compound, case, theory, remark, result
additional H atom in a-Ti35Al15N50, "mean of the supercells, without zero-point correction", r2SCAN, not checked against measurements; one hop may have a higher saddle; for H in metallic glasses such barriers are mostly above the measured ones; a learned potential made the glass, "activation energy of permeation (per atom, from H2 gas) 1.38 eV; activation energy of diffusion 2.05 eV"
an extra O atom in amorphous W2N, "in one cell, at the highest saddle of the easiest endless path, with nearby atoms W 1.94, W 1.97, W 1.99 Å away, without zero-point energy", PBEsol on rescaled r²SCAN geometries, not checked against measurements; a cell of the glass isn't fully settled; for H in metallic glasses such barriers are mostly above the measured ones; a learned potential made the glass, "activation energy of permeation (per atom, from triplet O2 gas) -0.32 eV; activation energy of diffusion 2.30 eV"